Computed values

Calculations on PdCu2Zn6 (P-62m) with r2SCAN (remark: metallic, and in good metals electrons carry most of the heat) yield a bulk over shear modulus of 4.00, a longitudinal sound speed of 4.37 km/s, a transverse sound speed of 1.89 km/s, a mean sound speed of 2.14 km/s, a Debye temperature of 267 K and a minimum lattice thermal conductivity of 0.80 W/(m K).

Calculations on Ba3Ca4Sn4 (Immm) with r2SCAN yield a bulk over shear modulus of 1.45, a longitudinal sound speed of 3.70 km/s, a transverse sound speed of 2.22 km/s, a mean sound speed of 2.45 km/s, a Debye temperature of 220 K and a minimum lattice thermal conductivity of 0.41 W/(m K).

Calculations on ordered Ba0.75Ca0.25Al2 (R3m) with r2SCAN (remark: metallic, and in good metals electrons carry most of the heat) yield a bulk over shear modulus of 1.41, a longitudinal sound speed of 4.92 km/s, a transverse sound speed of 2.97 km/s, a mean sound speed of 3.29 km/s, a Debye temperature of 337 K and a minimum lattice thermal conductivity of 0.72 W/(m K).

With r²SCAN+U, we obtain for Co3Fe(PO4)4 (Pm) a bulk over shear modulus of 1.14, a longitudinal sound speed of 6.00 km/s, a transverse sound speed of 3.82 km/s, a mean sound speed of 4.20 km/s, a Debye temperature of 558 K and a minimum lattice thermal conductivity of 1.5 W/(m K).

With r2SCAN, we obtain for Cu2PdO4 (P-1) a bulk over shear modulus of 2.70, a longitudinal sound speed of 5.99 km/s, a transverse sound speed of 2.99 km/s, a mean sound speed of 3.35 km/s, a Debye temperature of 455 K and a minimum lattice thermal conductivity of 1.4 W/(m K).

Calculations on NaScGe2O6 pyroxene with r2SCAN yield a bulk over shear modulus of 1.69, a longitudinal sound speed of 5.96 km/s, a transverse sound speed of 3.43 km/s, a mean sound speed of 3.80 km/s, a Debye temperature of 489 K and a minimum lattice thermal conductivity of 1.3 W/(m K).

Calculations on Hf4AlN2 (Cmcm) with r2SCAN (remark: metallic, and in good metals electrons carry most of the heat) yield a bulk over shear modulus of 1.74, a longitudinal sound speed of 5.20 km/s, a transverse sound speed of 2.96 km/s, a mean sound speed of 3.29 km/s, a Debye temperature of 396 K and a minimum lattice thermal conductivity of 1.0 W/(m K).

With r2SCAN, we obtain for Ti3Ta2Nb3 (Immm) (remark: metallic, and in good metals electrons carry most of the heat) a bulk over shear modulus of 6.75, a longitudinal sound speed of 4.14 km/s, a transverse sound speed of 1.46 km/s, a mean sound speed of 1.66 km/s, a Debye temperature of 189 K and a minimum lattice thermal conductivity of 0.58 W/(m K).

With r2SCAN, we obtain for SrPd4Si2 (P42/mnm) (remark: metallic, and in good metals electrons carry most of the heat) a bulk over shear modulus of 2.66, a longitudinal sound speed of 4.99 km/s, a transverse sound speed of 2.50 km/s, a mean sound speed of 2.80 km/s, a Debye temperature of 325 K and a minimum lattice thermal conductivity of 0.84 W/(m K).

With r2SCAN, we obtain for La4TaN5 (I4) (remark: metallic, and in good metals electrons carry most of the heat) a bulk over shear modulus of 1.78, a longitudinal sound speed of 5.20 km/s, a transverse sound speed of 2.95 km/s, a mean sound speed of 3.28 km/s, a Debye temperature of 380 K and a minimum lattice thermal conductivity of 0.94 W/(m K).

With r²SCAN+rVV10, we obtain for MoTe4Br (P-1) a bulk over shear modulus of 2.14, a longitudinal sound speed of 2.51 km/s, a transverse sound speed of 1.35 km/s, a mean sound speed of 1.50 km/s, a Debye temperature of 143 K and a minimum lattice thermal conductivity of 0.30 W/(m K).

Calculations on Sc6BiSb2Se3 (C2/m) with r2SCAN (remark: metallic, and in good metals electrons carry most of the heat) yield a bulk over shear modulus of 1.63, a longitudinal sound speed of 4.88 km/s, a transverse sound speed of 2.84 km/s, a mean sound speed of 3.15 km/s, a Debye temperature of 329 K and a minimum lattice thermal conductivity of 0.72 W/(m K).

With r2SCAN, we obtain for Hf2TiRu (P4/mmm) (remark: metallic, and in good metals electrons carry most of the heat) a bulk over shear modulus of 2.06, a longitudinal sound speed of 4.47 km/s, a transverse sound speed of 2.42 km/s, a mean sound speed of 2.70 km/s, a Debye temperature of 305 K and a minimum lattice thermal conductivity of 0.74 W/(m K).

Calculations on Mo3FePtN (P213) with r2SCAN (remark: metallic, and in good metals electrons carry most of the heat) yield a bulk over shear modulus of 2.52, a longitudinal sound speed of 6.02 km/s, a transverse sound speed of 3.07 km/s, a mean sound speed of 3.44 km/s, a Debye temperature of 435 K and a minimum lattice thermal conductivity of 1.2 W/(m K).

Calculations on Ba3Pd4Zn2In2 (P-3m1) with r2SCAN (remark: metallic, and in good metals electrons carry most of the heat) yield a bulk over shear modulus of 3.40, a longitudinal sound speed of 3.11 km/s, a transverse sound speed of 1.43 km/s, a mean sound speed of 1.61 km/s, a Debye temperature of 160 K and a minimum lattice thermal conductivity of 0.37 W/(m K).

Calculations on MgAu4Al (C2/m) with r2SCAN (remark: metallic, and in good metals electrons carry most of the heat) yield a bulk over shear modulus of 4.04, a longitudinal sound speed of 3.48 km/s, a transverse sound speed of 1.50 km/s, a mean sound speed of 1.70 km/s, a Debye temperature of 197 K and a minimum lattice thermal conductivity of 0.55 W/(m K).

Calculations on VCr4Al (P4/mmm) with r2SCAN (remark: metallic, and in good metals electrons carry most of the heat) yield a bulk over shear modulus of 1.21, a longitudinal sound speed of 6.38 km/s, a transverse sound speed of 4.00 km/s, a mean sound speed of 4.40 km/s, a Debye temperature of 553 K and a minimum lattice thermal conductivity of 1.4 W/(m K).

Calculations on AgCuHgSiSe4 (I-4) with r2SCAN yield a bulk over shear modulus of 3.16, a longitudinal sound speed of 3.72 km/s, a transverse sound speed of 1.75 km/s, a mean sound speed of 1.97 km/s, a Debye temperature of 204 K and a minimum lattice thermal conductivity of 0.48 W/(m K).

Calculations on Sc6GaSb2 (P-62m) with r2SCAN (remark: metallic, and in good metals electrons carry most of the heat) yield a bulk over shear modulus of 1.74, a longitudinal sound speed of 5.33 km/s, a transverse sound speed of 3.04 km/s, a mean sound speed of 3.38 km/s, a Debye temperature of 355 K and a minimum lattice thermal conductivity of 0.79 W/(m K).

Calculations on Pd8Pt2Te (C2/m) with r2SCAN (remark: metallic, and in good metals electrons carry most of the heat) yield a bulk over shear modulus of 4.71, a longitudinal sound speed of 4.23 km/s, a transverse sound speed of 1.72 km/s, a mean sound speed of 1.95 km/s, a Debye temperature of 232 K and a minimum lattice thermal conductivity of 0.69 W/(m K).

With r2SCAN, we obtain for Ca3SeS2 (Immm) a bulk over shear modulus of 1.43, a longitudinal sound speed of 6.08 km/s, a transverse sound speed of 3.66 km/s, a mean sound speed of 4.05 km/s, a Debye temperature of 417 K and a minimum lattice thermal conductivity of 0.89 W/(m K).

With r2SCAN, we obtain for K2Ag4S3 (C2/m) a bulk over shear modulus of 2.59, a longitudinal sound speed of 3.43 km/s, a transverse sound speed of 1.73 km/s, a mean sound speed of 1.94 km/s, a Debye temperature of 204 K and a minimum lattice thermal conductivity of 0.48 W/(m K).

Calculations on C4H6Cl2N2OV (P-1) with r²SCAN+rVV10 yield a bulk over shear modulus of 1.48, a longitudinal sound speed of 3.47 km/s, a transverse sound speed of 2.07 km/s, a mean sound speed of 2.29 km/s, a Debye temperature of 293 K and a minimum lattice thermal conductivity of 0.78 W/(m K).

With r2SCAN, we obtain for TiCr2Mn3 (P4/mmm) (remark: metallic, and in good metals electrons carry most of the heat) a bulk over shear modulus of 1.23, a longitudinal sound speed of 5.20 km/s, a transverse sound speed of 3.25 km/s, a mean sound speed of 3.58 km/s, a Debye temperature of 440 K and a minimum lattice thermal conductivity of 1.1 W/(m K).